1. ZrMg4N4 (P-43m, cubic), (001) in-plane biaxial strain of +1.5%: GW (G₀W₀@PBEsol) calculated minimum direct energy gap 3.553 eV
2. BaLiP (P-62m, hexagonal): HSE06@PBE calculated band gap E_g 1.5 eV
3. SnCuTi (P6_3mc, hexagonal): MACE-MPA-0 (machine-learned potential) atomic volume 17 Å³ per atom
4. AlAsO4 (P3221): GGA-PBEsol shear modulus (VRH average) 24.00 GPa, aggregate Young's modulus Y (VRH) 56.91 GPa, elastic stiffness coefficient c11 49.91 GPa, elastic stiffness coefficient c12 14.76 GPa, elastic stiffness coefficient c13 16.59 GPa
5. B2NP (P3m1, trigonal): GGA-PBE (remark: without LO-TO splitting) maximum zone-center phonon frequency (no LO-TO splitting) 953 cm^-1
6. Pb2SbBr (P3m1), on the lattice of Pb2SbI: r²SCAN calculated minimum direct energy gap 0.698 eV
7. AsTe (Fm-3m, cubic), (001) in-plane biaxial strain of +1%: GGA-PBE electronic DOS in a window of about ±0.2 eV centered on the Fermi energy 0.531 states/eV per atom, ⟨v_F⟩ 14.81 10⁵ m/s
8. Ni3Hf (R-3m, rhombohedral): r²SCAN electronic DOS in a window of about ±0.4 eV centered on the Fermi energy 0.256 states/eV per atom
9. ZnTeO4 (F-43m, cubic): GGA-PBEsol (remark: doubtful) hole conductivity effective mass (directional harmonic mean) 8.422 m_e
10. NiCo2Ti (P4/mmm, tetragonal), (100) in-plane biaxial strain of -1.6%: EAM (force field) strain energy 2.897 meV per atom, average in-plane stress (tensile positive) -2.455 GPa
11. ordered Hf0.75Ti0.25O2 (P2/m, monoclinic), P = 3 GPa: GGA-PBE atomic volume 12 Å³ per atom
12. Al3LuO6 (R3, rhombohedral), uniaxial strain ∥ [1-100]: +0.8%: GGA-PBE calculated minimum direct energy gap 4.911 eV
13. ω-Ti: rVV10 lowest q = 0 optical phonon frequency ν_opt (minus sign if imaginary) 133.0 cm^-1
14. MoIrO5 (Pmma, orthorhombic), shear strain of +1.2% between the [001] and [010] directions: r²SCAN electronic DOS in a window of about ±0.4 eV centered on the Fermi energy 0.344 states/eV per atom, strain energy 0.340 meV per atom, τ_shear 0.821 GPa
15. Zr2CaBaO6 (Imm2, orthorhombic): GGA-PBE atomic volume 14 Å³ per atom
16. MoLa2N2O2 (P-6m2, hexagonal): LAK net magnetization 0.2 μB/atom